Task: estimate the r²SCAN with a full core hole result for an O atom (neighbours Ga at 1.87 Å (which has 5 O), In at 2.06 Å (6 O), In at 2.10 Å (5 O)) in non-crystalline In–Ga–Zn oxide with [In]:[Ga]:[Zn] = 2:1:1 (defect-free, melt-quenched sample 3, broadened by 1 eV, energy scale aligned to the experimental peak of ZnO) (remark: such values missed their lab check; a learned potential made the glass).
Answer: onset of the O K-edge absorption (where the cross-section reaches 0.25 Mb) 531.72 eV, centroid of the O K-edge absorption (over 528 to 548 eV) 538.57 eV, peak energy of the O K-edge absorption (1st of 3 peaks) 533.6 eV, peak energy of the O K-edge absorption (2nd of 3 peaks) 535.9 eV and peak energy of the O K-edge absorption (3rd of 3 peaks) 538.8 eV

Task: estimate the r²SCAN+rVV10 result for single Ag atom on freestanding 1H-WSe2 monolayer with one Se vacancy in the top Se layer (remark: not checked against measurements).
Answer: barrier to pass through the sheet from where it lands (from above) 5.61 eV and barrier to pass through the sheet from where it lands (from below) 3.89 eV

Task: estimate the PBEsol on r²SCAN+rVV10 geometries result for a ferroelectric o-phase (Pca21) ZrO2 (001) layer between two grounded Ti-terminated TiN (111) contacts (8 cation layers, rock-salt TiN strained to match the film, abrupt interfaces, single domain, polarization referenced to cubic fluorite) (remark: not checked against measurements; a band edge is near the Fermi level in r2SCAN+rVV10, so carriers may spill into the film).
Answer: out-of-plane electric field in the film (negative if it opposes the polarization) -2.7 MV/cm

Task: estimate the optB88-vdW//r²SCAN+rVV10 result for the reaction RuCpEt(CO)2 → Ru(C5H5)Et(CO)* + CO (RuCpEt(CO)2 = dicarbonyl(cyclopentadienyl)(ethyl)ruthenium) on OH-terminated amorphous Al2O3 (7.2 OH nm⁻²) (supercell area of 1.11 nm²) (remark: r2SCAN+rVV10 missed its lab check on barriers; one patch of a glass that a learned potential made; the slab has a lower form).
Answer: transition-state energy (relative to the separated reactants) 0.96 eV

Task: estimate the hybrid DFT (HSE06) result for Ru at an interstitial site in 4H-SiC (in the lowest-lying minimum on its diffusion path) (remark: a rival form or path lies close; not checked against measurements).
Answer: relaxation volume (charge +2, Fermi level at the valence band top) 10.9 Å³ and relaxation volume (charge +2, Fermi level at the conduction band bottom) 11.7 Å³

Task: estimate the r²SCAN ΔSCF on r²SCAN+rVV10 geometries result for a surface Si atom (bonded to 4 Ni and Si, and to Cl of the adsorbate; 0.1 Å above the adsorbate-free surface's top heavy atom) beside reacted SiMeCl3 (split into CH3Cl2Si (on Ni and Si) and Cl (on Si)) on clean NiSi(010) (Pnma setting, b the shortest axis) (areal coverage of 0.89 per square nanometer) (remark: its lab check passed, but had no case like this; the thin slab distorts; the surface is metastable, as it has a lower form; other products may be lower).
Answer: core-level Si 2p3/2 binding energy (from the Fermi level, calibrated to one measured line) 99.87 eV, core-level Si 2p3/2 binding-energy shift (relative to the substrate's own line) 0.30 eV, initial-state part of the Si 2p3/2 shift (relative to the substrate's own line) 0.21 eV and final-state (screening) part of the Si 2p3/2 shift (relative to the substrate's own line) 0.09 eV

Task: estimate the rev-vdW-DF2 result for the reaction Ir(cod)Cp(g) + 26 H2O(g) → Ir(s) + 13 CO2(g) + 69/2 H2(g) (cod: 1,5-cyclooctadiene) (remark: this method missed its lab check, putting depositions too far uphill).
Answer: electronic reaction energy 11.45 eV, reaction free energy with each gas at 1 bar (200 °C) -5.30 eV, reaction free energy with each gas at 1 bar (300 °C) -7.52 eV and reaction free energy with each gas at 1 bar (400 °C) -9.83 eV

Q: What does PBE0-D3(BJ)//ωB97X-D3(BJ) give for gaseous OCH2CF3 (name: 2,2,2-trifluoroethoxyl radical) (remark: not checked against measurements)?
A: The vertical ionization energy is 11.40 eV, the adiabatic ionization energy (the cation is rearranged) is 7.95 eV, the vertical electron affinity is 2.11 eV and the anion vertical detachment energy is 2.54 eV.

Task: estimate the rev-vdW-DF2 result for CH3O(ads) → CH3(ads) + O(ads) on the Co(0001) surface.
Answer: C-O distance in the transition state (breaking bond) 1.90 Å, magnitude of the transition state's imaginary frequency (rigid slab) 590 cm-1, net Bader charge on the adsorbate in the transition state -0.70 e and zero-point correction to the forward barrier -0.11 eV

Q: What does RPBE give for a Ni cluster with 6 atoms on θ-TaN(0001), the next N sites being fully occupied by NH (lowest-lying isomer found, unreacted with the support) (remark: the same calculation in r2SCAN+rVV10 missed its lab check; a larger cell may hold a lower, longer shape; rests on an intact structure that is metastable against reacting with the surface; an idealized termination)?
A: The binding energy per atom against isolated adatoms (positive if bound) is 0.63 eV, the energy to detach one atom as an isolated adatom is 1.27 eV, the energy per atom relative to the bulk metal is 1.78 eV, the binding energy per atom against free atoms (positive if bound) is 2.36 eV and the energy to split into adsorbed clusters of 4 and 2 atoms is 1.60 eV.

Task: estimate the ωB97M-V//ωB97X-D3(BJ) result for the gas-phase dissociative ionization e⁻ + GeMe3(OPh) → GeMe2(OPh)⁺ + CH3 + 2 e⁻ (remark: not checked against measurements).
Answer: thermochemical threshold energy at 0 K 9.79 eV

Q: What does r²SCAN ΔSCF on r²SCAN+rVV10 geometries give for a surface Ru atom (bonded to 9 Ru, and to I of the adsorbate; 1.2 Å below the adsorbate-free surface's top heavy atom; one of 3 alike) beside reacted SiH2I2 (split into HISi (on O and Ru), H (on Ru) and I (on Ru)) on Ru(0001)-(2×2) with 0.25 ML of O in hcp sites (areal coverage of 0.99 per square nanometer) (remark: its lab check passed, but had no case like this; other products may be lower)?
A: The core-level Ru 3d5/2 binding energy (from the Fermi level, calibrated to one measured line) is 279.66 eV, the core-level Ru 3d5/2 binding-energy shift (relative to the substrate's own line) is -0.34 eV, the initial-state part of the Ru 3d5/2 shift (relative to the substrate's own line) is -0.30 eV and the final-state (screening) part of the Ru 3d5/2 shift (relative to the substrate's own line) is -0.04 eV.